DFT results

Q: What does r²SCAN give for an unsupported Ø 1.6 nm nanowire with [100] axial orientation, made of titanium(III) nitride (Fm-3m) (90 atoms per repeat, as Ti45N45)?
A: The fraction of bulk bonds broken in the ideal cut (bond cutoff 2.54 Å) is 10 % and the proportion of under-coordinated atoms in the unrelaxed, as-cut geometry is 44 %.